HSE run on K2Li4BiAs [Pmm2] finished: highest phonon frequency at q = 0 for the cell used in the calculation = 429.5 cm⁻¹, mixing enthalpy with respect to Pmmn KLi2As and Pmmn KLi2Bi = 11.79 meV/atom
r²SCAN run on wurtzite BP finished: highest phonon frequency at q = 0 for the cell used in the calculation = 815.4 cm⁻¹
r²SCAN run on Sc2O3 [P-421c] finished: highest phonon frequency at q = 0 for the cell used in the calculation = 732.6 cm⁻¹
GGA-PBEsol run on Ti3SnO8 [C222] finished: highest phonon frequency at q = 0 for the cell used in the calculation = 795.5 cm⁻¹, mixing enthalpy with respect to I41/amd TiO2 and I41/amd SnO2 = 21.81 meV/atom
PET-MAD-S 1.6 (machine-learned potential) run on TiMoGe2Si2 [F222] finished: highest phonon frequency at q = 0 for the cell used in the calculation = 382.5 cm⁻¹
r2SCAN+rVV10 run on CrF4 [P21/c] finished: highest phonon frequency at q = 0 for the cell used in the calculation = 767.7 cm⁻¹, largest single-site spin moment (m_max) = 1.696 Bohr magnetons
r²SCAN run on RbCuO [Cmcm] finished: highest phonon frequency at q = 0 for the cell used in the calculation = 627.3 cm⁻¹
MACE-MPA-0 (machine-learned potential) run on MgNi2Sb [Immm] finished: highest phonon frequency at q = 0 for the cell used in the calculation = 260.6 cm⁻¹
GGA-PBEsol run on rhombohedral Ba2BiSbO6 finished: highest phonon frequency at q = 0 for the cell used in the calculation = 656.1 cm⁻¹
DFT-LDA run on Hg2SnGeAs4 [I-4] finished: highest phonon frequency at q = 0 for the cell used in the calculation = 251.2 cm⁻¹
PET-MAD-S 1.6 (machine-learned potential) run on K2GeSeTe [P21/m] finished: highest phonon frequency at q = 0 for the cell used in the calculation = 259.1 cm⁻¹
HSE06+D3(BJ) run on SiS2 [P42/nmc] finished: highest phonon frequency at q = 0 for the cell used in the calculation = 671.7 cm⁻¹
r²SCAN run on Ta2NbSn3Se6 [P-62m] finished: highest phonon frequency at q = 0 for the cell used in the calculation = 300.5 cm⁻¹
r²SCAN run on Mg2HgSeTe2 [P1] finished: highest phonon frequency at q = 0 for the cell used in the calculation = 279.2 cm⁻¹
DFT-LDA run on Cd2Sn2As2BiSb [C2] finished: highest phonon frequency at q = 0 for the cell used in the calculation = 206.5 cm⁻¹
r²SCAN run on NaLi3Be2Te2S2 [Cm] finished: highest phonon frequency at q = 0 for the cell used in the calculation = 581.7 cm⁻¹
r²SCAN run on InB2AlP4 [Pm] finished: highest phonon frequency at q = 0 for the cell used in the calculation = 724.5 cm⁻¹
GGA-PBEsol run on MoO3 [P-421m] finished: highest phonon frequency at q = 0 for the cell used in the calculation = 999.3 cm⁻¹
GGA-PBEsol run on PbCl2 [Fm-3m] finished: highest phonon frequency at q = 0 for the cell used in the calculation = 177.1 cm⁻¹
GGA-PBEsol run on Sr3CaF8 [Pm-3m] finished: highest phonon frequency at q = 0 for the cell used in the calculation = 364.7 cm⁻¹, mixing enthalpy with respect to Fm-3m CaF2 and Fm-3m SrF2 = 10.29 meV/atom
r²SCAN run on SrZrO3 [P21/m] finished: highest phonon frequency at q = 0 for the cell used in the calculation = 767.3 cm⁻¹
SevenNet-0 (machine-learned potential) run on Mn3CuN [P-4m2], with the lattice vectors of Mn3GaN (remark: doubtful) finished: highest phonon frequency at q = 0 for the cell used in the calculation = 542.5 cm⁻¹
r²SCAN run on Ba2NiN2 [Fmmm] finished: highest phonon frequency at q = 0 for the cell used in the calculation = 730.0 cm⁻¹, largest single-site spin moment (m_max) = 1.089 Bohr magnetons
MACE-MPA-0 (machine-learned potential) run on hcp MoH finished: highest phonon frequency at q = 0 for the cell used in the calculation = 1080 cm⁻¹